Formula; System; Method; Weight of C-centered 2p orbitals in the vertical-ionization hole orbital [%]; Weight of Ti-centered 3d orbitals in the vertical-ionization hole orbital [%]; Weight of H-centered 1s orbitals in the vertical-ionization hole orbital [%]; RMS radius of the vertically ionized orbital [angstrom]
gaseous Ti(tBu)(OMe)3; name: (tert-butyl)trimethoxotitanium; ωB97M-V//ωB97X-D3(BJ); 52; 22; 16; 1.7